| formula | system | theory | remark | result |
|---|---|---|---|---|
| N occupying the oxygen site in amorphous 5:1:3 In-Ga-Zn oxide | at an O site originally bonded to In at 2.07 Å, Zn at 2.15 Å, In at 2.23 Å, In at 2.34 Å, Fermi level at the conduction band minimum, against ½N2 and ½O2 | HSE06 hybrid DFT | a learned potential made the glass; not checked against measurements, and a related check on crystals missed; one site in one model; may include the glass's own relaxation | E^f (q = +1) 5.17 eV; E^f (q = -1) 4.34 eV |
| F occupying the oxygen site in amorphous 2:2:1 In-Ga-Zn oxide | at an O site originally bonded to Ga at 1.86 Å, In at 2.09 Å, In at 2.23 Å, Fermi level at the conduction band minimum, against ½F2 and ½O2 | DD-PBE0 | a learned potential made the glass; not checked against measurements; one site in one model | E^f (q = +1) -0.67 eV; E^f (q = -1) -0.05 eV |
| CH3NC adsorbed on Rh(111) | - | rev-vdW-DF2 | this method missed its lab check | E$_{form}$ (ref. CH$_{4}$(g), NH$_{3}$(g), H$_{2}$(g)) 2.12 eV |
| substitutional Cl on the O site in amorphous In-Ga-O (In:Ga = 1:1) | at an O site originally bonded to Ga at 2.02 Å, In at 2.09 Å, In at 2.17 Å, In at 2.33 Å, Fermi level at the conduction band minimum, against ½Cl2 and ½O2 | HSE06 (relaxed in HSE06) | a learned potential made the glass; not checked against measurements; one site in one model | E^f (q = +1) 2.54 eV |
| NiCp adsorbed on Al/Ni-terminated NiAl(110) precovered with 1.8 Ni(Cp) per nm² | 1.64 nm² cell | RPBE//rev-vdW-DF2 | the same calculation in rev-vdW-DF2 missed its lab check on clean surfaces | formation energy (reference species: Ni(s), CH$_{4}$(g), H$_{2}$(g)) 6.46 eV |
| BHCl on W(110) | - | r2SCAN+rVV10//rev-vdW-DF2 | the same calculation in rev-vdW-DF2 missed its lab check | E$_{form}$ (ref. BH$_{3}$(g), HCl(g), H$_{2}$(g)) -3.42 eV |
| an interstitial N2 molecule in amorphous In-Ga-Zn oxide (In:Ga:Zn = 2:1:2) | at a site beside a void where it rests at charge 0 as an N2 molecule, with N bonded to In at 2.59 Å, and N bonded to no metal, Fermi level at the conduction band minimum, against N2 gas | HSE06 (relaxed in HSE06) | a learned potential made the glass; not checked against measurements; without dispersion; one site in one model | E^f (q = 0) 0.94 eV |
| chlorine interstitial in melt-quenched amorphous InGaZnO$_{4}$ (3 K/ps) | at a site where it rests at charge -1 as a chloride ion, with Cl bonded to Zn at 2.41 Å, In at 2.58 Å, Fermi level at the conduction band minimum, against ½Cl2 | r2SCAN meta-GGA | a learned potential made the glass; not checked against measurements; one site in one model | E^f (q = -1) -0.26 eV |